DFT results

With r2SCAN, we obtain for fluorite CoSi2 Σ11 (113)[1-10] STGB containing Ti substituted for Si (2.13 solute atoms per nm²) a closest Ti-Co approach of 2.35 Å, a closest Ti-Si approach of 2.62 Å and a normal expansion relative to the clean grain boundary of 0.06 Å.